First-principles data

compound	symmetry	case	functional	E_vac − E_F [eV]
(1 0 0) triclinic Ag₄Al₅ surface	P1̄	4.0 Å thick	HSE12	4.21
NiCu4Al2	Cm	(010) surface, 7.1 Å film	LDA	4.79